First-principles data

Compound  Case  Method  Remark  Equilibrium charge state for EF = E_VBM of a-InGaZn₄O₇ [e]  Stable defect charge for the Fermi level at the bottom of the conduction band of amorphous InGaZn₄O₇ [e]
an O vacancy with 2 N in place of 2 O beside it near the interface of amorphous Al2O3 on amorphous InGaZn4O7  0.2 Å into the amorphous Al2O3 from interface 1  DFT-HSE06  one site in one model; shallow levels aren't counted; includes a wider rearrangement of the stack  4  0.00